{"compound": "GaP", "system": "(N_{P} + V_{Ga}) complex, defect charge of -3", "method": "DFT (r2SCAN)", "Bader charge of Ga (mean over 3 atoms 2.5 Å from the defect's centre) [e]": 1.03, "Bader charge of P (mean over 3 atoms 2.9 Å from the defect's centre) [e]": -0.68, "Bader charge of Ga (mean over 6 atoms 4.0 Å from the defect's centre) [e]": 0.77, "Bader charge of P (mean over 3 atoms 4.7 Å from the defect's centre) [e]": -0.82}
{"compound": "alpha-Al2O3", "space_group": "R-3c", "system": "Ga on Al's site next to a vacancy of Al, charge -1, spin 1, about C1 symmetry, nucleus: O with 3 Al at 1.87 to 1.99 Å, 7.0 Å from the atom with the most spin", "method": "hybrid DFT (HSE06)", "net p spin on the atom (in its PAW sphere) [electrons]": 0.652}
{"compound": "Sr-doped Pbcn HfO2 with 3.12% of the cation sites substituted, charge-compensating vacancies on 1.56% of the O sites and additional uncompensated vacancies on 1.56% of the O sites", "system": "zero pressure, one Hf31SrO62 SQS", "method": "DFT (r2SCAN)", "remark": "not checked against measurements", "energy relative to the polar Pca21 phase [meV per formula unit]": 43.9}
{"compound": "Ga interstitial in a-Mo2C", "system": "atom relaxed after insertion at the largest voids, unweighted mean over sites", "method": "RPBE on r²SCAN geometries", "remark": "not checked against measurements; a learned potential made the glass", "solution energy (against bulk Ga) [eV]": 1.28}
{"compound": "a C vacancy near the interface of nitrided SiO2 on the polar faces of 4H-SiC", "system": "0.8 Å into the 4H-SiC from interface 2, the C face, (000-1), of 4H-SiC against nitrided SiO2, at a site bonded to 1 O + 3 Si", "method": "TASK", "remark": "one site in one model; a metastable level in HSE06; the same calculation in HSE06 missed its lab check", "transition level above valence band of 4H-SiC (+1/0) [eV]": 0.50}
{"compound": "atomic S on the ferromagnetic Co(0001) surface", "system": "2.1 S atoms/nm², most stable site", "method": "rev-vdW-DF2", "height of S above the clean surface's top atoms [Å]": 1.67, "distance from S to the nearest Co [Å]": 2.18, "Bader charge of S [e]": -0.49, "change in the slab's magnetic moment [μB]": -0.5}
{"compound": "Aurivillius-phase Ta2Bi2SrO9", "space_group": "#36", "system": "Li_{i}", "method": "hybrid DFT (HSE06)", "distance from the Li atom to its nearest neighbour, O (charge +1) [Å]": 1.77}
{"compound": "amorphous 2:3:1 indium-gallium-zinc oxide", "system": "O atom (bonded to 2 In and 1 Ga; 2.67 Å from the defect) at an O vacancy holding one H (charge +1; as H on metal; the missing O was bonded to 2 Ga and 1 Zn; nearest metals Ga at 1.7 Å, Ga at 1.7 Å, Zn at 2.6 Å, Ga at 3.5 Å and Zn at 3.5 Å)", "method": "DFT (r2SCAN)", "remark": "such values missed their lab check; a learned potential made the glass; includes a lasting rearrangement of the glass", "quadrupole coupling C_Q of ¹⁷O [MHz]": 2.54, "field-gradient asymmetry η": 0.09}
{"compound": "α-cristobalite SiO2(101) with 4.9 single silanols per nm²", "system": "reaction Si-O-H* + Sn(NMe2)4 → Si-O-Sn(NMe2)3* + HNMe2 (next cycle's ligand exchange; following O-H* + SiCl4 → O-SiCl3* + HCl and then O-SiCl3* + H2O → O-SiCl2(OH)* + HCl and then O-SiCl2(OH)* + H2O → O-SiCl(OH)2* + HCl and then O-SiCl(OH)2* + H2O → O-Si(OH)3* + HCl; the grafted Si is bonded to one O of the surface), 1.63 nm² cell", "method": "HSE06-D3(BJ)//r²SCAN+rVV10", "remark": "r2SCAN+rVV10 missed its lab check on barriers", "activation barrier (from the adsorbed state) [eV]": 0.43, "transition-state energy (relative to the separated reactants) [eV]": -1.06, "reverse barrier (from the adsorbed products) [eV]": 0.83, "overall barrier (largest rise from any state to a later one, desorption included) [eV]": 0.65}
{"compound": "HfO2(-111) (monoclinic, hydroxylated, terminal OH 2.3/nm², bridging OH 2.3/nm²)", "system": "band of the torsion of OH bonded to Hf (mixed with the Hf-O stretch of OH bonded to Hf; one mode per cell) at the reacting site before the step O-H* + GaEt3 → O-GaEt2* + C2H6, 1.3 nm² surface cell", "method": "DFT-PBEsol", "remark": "not checked against measurements; rough, from few k-points", "infrared intensity (per cell, summed over both in-plane directions) [km/mol]": 45}
{"compound": "clean iridium (111) surface", "system": "ordered monolayer of the thiol C7H8S (R-SH → RS* + ½ H2, R = benzyl)", "method": "optB88-vdW on rev-vdW-DF2 geometries", "remark": "not checked against measurements; a thicker slab probably binds a little more strongly; a small difference, which magnifies errors", "reaction energy per added molecule (on going from 3.93 to 4.49 per nm², negative if favourable) [eV]": -1.2, "reaction energy per added molecule (on going from 4.49 to 5.24 per nm², negative if favourable) [eV]": -1.7}
{"compound": "the reaction acac* → CH3C(O)CC(CH3)O* + H* on Co/Si-terminated CoSi2(110)", "system": "acac: acetylacetonate", "method": "optB88-vdW//rev-vdW-DF2", "remark": "not checked against measurements; the surface itself rearranges", "reaction energy (each species adsorbed separately) [eV]": 0.20}
{"compound": "Al atom occupying an W site in amorphous W39Si23N38", "system": "site-averaged", "method": "DFT (r2SCAN)", "remark": "not checked against measurements; a learned potential made the glass; some hops don't start from their lowest state; sites were chosen for an easy hop of the host's atom", "binding energy to a neighbouring W vacancy (positive if they attract) [eV]": 0.16, "activation energy of the vacancy hop relative to W's own (barrier difference less binding) [eV]": -1.20}
{"compound": "a (111) superlattice of perovskite BaTiO3 and BaSnO3", "system": "1 and 1 cation planes in turn, stress-free, space group Fm-3m, pseudocubic axes a ≤ b ≤ c, single domain at 0 K and fixed strain", "method": "r²SCAN+rVV10 with PBEsol's Born charges and ε∞", "remark": "this method missed its lab check", "permittivity between fields of ±1 MV/cm (normal to the layers)": 29.1, "polarization induced by 1 MV/cm (normal to the layers) [μC/cm²]": 2.49, "energy density stored at 1 MV/cm (normal to the layers) [J/cm³]": 1.25}
{"compound": "ligand-transfer intermediate in the gas-phase reaction TiF4 + SnCl4 → TiClF3 + SnCl3F", "system": "spin multiplicity 1, containing both the breaking and the forming bonds", "method": "ωB97X-D3(BJ)", "Sn-F distance (bond that the reaction forms) [Å]": 2.01, "Sn-F Mayer bond order (bond that the reaction forms)": 0.48}
{"compound": "fluorinated m-HfO2(-111) with 18.3 F/nm²", "system": "top Hf atom (originally bonded to 6 F; already out on the surface, 6.3 Å from its lattice site) carrying 4 OiPr (the surface has 4 F fewer), for a reconstructed variant of the surface, lateral cell area 1.31 nm²", "method": "r²SCAN+rVV10", "remark": "includes a rearrangement of the surface; the surface has many rebuilt forms, and lower ones may exist; the surface is metastable, as it has a lower form", "Bader charge of the Hf atom [e]": 2.67, "total Bader charge of the ligands [e]": -2.38, "outward displacement of the Hf atom [Å]": -0.57, "length of the Hf atom's shortest bond to the surface [Å]": 2.21, "number of the Hf atom's remaining bonds to the surface": 2}
{"compound": "2H-MoSe2", "system": "Au_{Mo}", "method": "hybrid DFT (HSE06)", "remark": "a charge may not be stable; a further charge may be stable", "lowest stable charge [e]": -1}
{"compound": "gallium zinc oxide (amorphous, 2 Ga per 1 Zn)", "system": "O atom (bonded to 2 Ga and 1 Zn at 1.81 to 1.92 Å), no defects, quench #7", "method": "HSE06 on r²SCAN geometries", "remark": "such values missed their lab check; a learned potential made the glass", "quadrupole coupling C_Q of ¹⁷O [MHz]": 6.13}
{"compound": "SnS-type monolayer SiGeS2 with Si and S in the upper half and Ge and S in the lower half", "system": "with the ferroelectric distortion removed, ferroelectric-phase lattice kept", "method": "DFT (LDA)", "remark": "not checked against measurements; the gap closes away from the polar form, so it's sensitive to the k-mesh", "energy relative to the polar form [meV per 4-atom cell]": 507.06}
{"compound": "AlN", "system": "(Hf_{Al} + Zn_{Al}) complex, charge +1, spin 1/2, about Cs symmetry, nucleus: Al with 4 N at 1.87 to 1.90 Å, 1.9 Å from the atom with the most spin, mean of 2 alike", "method": "DD-PBE0 on HSE06 geometries", "remark": "the isotropic part lacks core polarization", "isotropic ²⁷Al hyperfine coupling a [MHz]": -23.6, "axial ²⁷Al hyperfine coupling b (A∥ = a + 2b) [MHz]": 0.98}
{"compound": "wurtzite BeO", "system": "Au_{i}", "method": "hybrid DFT (HSE06)", "remark": "a lower state may be missing; the carriers may be the host's own; a charge may not be stable; a further charge may be stable; this method missed its lab check", "highest stable charge [e]": 4}
{"compound": "monoclinic Ga2O3", "system": "Cr_{Ga}, Ga octahedral site, q=+1, 2 unpaired spins, no phonon scattering by free carriers, 1E20 cm-3", "method": "PBEsol (partly with r²SCAN force constants) + T-matrix and Boltzmann transport", "remark": "the same calculation in r2SCAN missed its lab check on dopants that give free carriers; leaves out scattering by the defect's spin or reorientation; the change in the bonds probably reaches beyond the atoms calculated; sensitive to a small gap between the defect's levels", "mean phonon-defect scattering rate from the mass change alone (1.5 THz) [ns⁻¹]": 0.031, "mean phonon-defect scattering rate from the mass change alone (2 THz) [ns⁻¹]": 0.12, "mean phonon-defect scattering rate from the mass change alone (3 THz) [ns⁻¹]": 0.51, "mean phonon-defect scattering rate from the mass change alone (4 THz) [ns⁻¹]": 4.1, "mean phonon-defect scattering rate from the mass change alone (6 THz) [ns⁻¹]": 6.1}
{"compound": "MoC", "space_group": "#187", "system": "zinc diffusing by the vacancy mechanism, at a Mo lattice site with a paired Mo vacancy, rich limits bounded by the pure elements or by spontaneously forming vacancies, no competing compounds included", "method": "PBEsol on r²SCAN geometries", "remark": "the same calculation in r2SCAN missed its lab check; diffusion in real samples may be far faster", "activation energy of diffusion with equilibrium vacancies (Mo-rich) [eV]": 8.70, "activation energy of diffusion with equilibrium vacancies (C-rich) [eV]": 8.25}
{"compound": "ferroelectric o-phase (Pca21) ZrO2 (001) layer between two grounded B-terminated TiB2 (0001) contacts", "system": "sharp-interface monodomain model, 8 cation planes, TiB2 (AlB2 prototype) strained to the film's in-plane cell, cubic fluorite reference for P", "method": "LDA on r²SCAN+rVV10 geometries", "remark": "the same calculation in HSE06 missed its lab check", "electron barrier (interface that the polarization points away from) [eV]": 1.29, "electron barrier (interface that the polarization points toward) [eV]": 1.91, "hole barrier (interface that the polarization points away from) [eV]": 2.56, "hole barrier (interface that the polarization points toward) [eV]": 1.94}